Computed values

Na4MgCdCl8 in P2/m was studied in PW91, where its electron effective mass equals 0.49 m0.
Within PBEsol, the (11-20) CoAl2 surface in P-3m1 (6.9 Å thin film) is found to have a vacuum work function of 4.2 eV.
Within PBE, ZnNi3TiSiO8 in R3m is found to have a magnetic moment of 0.4 μB per atom.
SnSi5 in P3m1 was studied in PBE (remark: doubtful: it includes the strain energy of another functional's geometry), where its formation energy equals 0.1 eV atom⁻¹.
the (110) PtNiSi2 surface in P4mm (6.9 Å thin film) was studied in PBE, where its vacuum work function equals 5.0 eV.
Hf4C3N in Pm-3m was studied in PBE, where its ΘD (elastic) equals 549.0 K.
The (110) surface of GeSiO4 in C2221 (5.0 Å film) was studied in HSE06@PBE, where its computed minimum direct band gap equals 6.342 eV.
Cr4Fe3RuN2 in I4/mmm was studied in PBE (remark: doubtful), where its electronic DOS in a window of about ±0.4 eV centered on the Fermi energy equals 1.014 states/eV per atom, its spin polarisation near the Fermi level equals -12.16 % and its maximum local spin moment equals 2.516 Bohr magnetons.
Within revTPSS, an ultrathin sheet of WMoTe4 in Cm (layer count 3) (remark: doubtful) is found to have an E_vac − E_CBM of 3.9 eV.
A neutral Mg vacancy in MgCdTe2 in P3m1 (36-atom supercell, referenced to the pure elements) was studied in r²SCAN, where its formation enthalpy equals 4.2 eV.
Within PBEsol, the (100) CrFeAs surface in P4/nmm (5.4 Å thin film) (remark: doubtful) is found to have a vacuum work function of 4.5 eV.
Within r²SCAN, neutral antisite Hf on the Nb sublattice in HfNbAlC in P-3m1 (32-atom supercell, referenced to the pure elements) is found to have a formation enthalpy of -0.4 eV.
LaPt2GeSi in Pmm2 was studied in PET-OMat-S (machine-learned potential), where its mean atomic volume equals 19 A^3/atom.
Nb2Se3 in P21/m was studied in PBE, where its shortest interatomic distance d_min equals 2.528 Å.
A sheet of In2Sb2Se3Te3 in Cm (2 layers) was studied in HSE06@PBE, where its computed minimum direct band gap equals 0.848 eV.
the (10-10) Hf2TiN3 surface in P-3m1 (10.9 Å thin film) was studied in PBE, where its vacuum work function equals 4.0 eV.